Computed values

Experimentally, unstrained MgGeP2 (sphalerite, F-43m) has a band gap of 2.0 eV.
Task: estimate the DFT (LDA) result for chalcopyrite magnesium germanium phosphide (+3% (001) biaxial strain).
Answer: calculated band gap 1.11 eV

Task: estimate the HSEsol result for V5AlC2 in No. 71.
Answer: calculated band gap 0.00 eV